Relaxed structures from a DFT study of the gas-phase protolysis Co(acac)2 + CH3OH → Co(CH3O)(acac) + Hacac; Hacac: acetylacetone (enol), acac: acetylacetonate

They can include metastable forms and fragments. Learned potentials proposed many of the starting structures.

The reactants' complex (11 C, 1 Co, 18 H and 5 O atoms, quartet), relaxed in ωB97X-D3(BJ):
35
pbc="F F F"
Co -0.073 -0.268 -0.035
C -3.512 1.588 -1.627
H -4.213 0.739 -1.627
H -4.046 2.507 -1.35
H -3.119 1.687 -2.651
C -2.361 1.274 -0.698
O -1.744 0.195 -0.949
C -2.077 2.166 0.361
H -2.724 3.039 0.455
C -1.091 1.997 1.352
C -1 3.007 2.474
H -1.12 2.482 3.435
H -1.753 3.802 2.395
H 0.007 3.453 2.472
O -0.24 1.053 1.408
C 3.389 -2.336 -1.494
H 4.148 -1.627 -1.127
H 3.232 -2.124 -2.563
H 3.763 -3.362 -1.378
C 2.095 -2.101 -0.751
O 1.62 -0.916 -0.857
C 1.518 -3.146 -0.023
H 2.038 -4.104 -0.023
C 0.311 -3.06 0.716
C -0.181 -4.284 1.456
H -0.278 -4.037 2.524
H 0.483 -5.15 1.338
H -1.187 -4.539 1.089
O -0.414 -2.032 0.819
C 1.43 2.675 -0.689
H 0.61 3.364 -0.444
H 1.943 2.391 0.246
H 2.141 3.197 -1.354
O 0.851 1.549 -1.337
H 1.554 0.92 -1.561
